Q: What does DFT (LDA) give for Fe3InAl2 [P4/mmm] (remark: doubtful: it relaxed to a cell whose proportions differ from the given one's by over 8%)?
A: The total magnetic moment per atom is 0.3 μB/atom.

Q: What does DFT-r2SCAN give for monoclinic Ca₄Al₃CoO₁₀ [#5]?
A: The total magnetic moment per atom is 0.1 μB/atom.

Task: estimate the DFT-r2SCAN result for CaOsRuO6 [P312] (on the lattice of SrOsRuO6) (remark: doubtful).
Answer: total magnetic moment per atom 0.0 μB/atom

Task: estimate the r²SCAN-L result for Sr2CrO2Cl2 [I4/mmm] (on the lattice of Sr2CoO2Cl2).
Answer: total magnetic moment per atom 0.6 μB/atom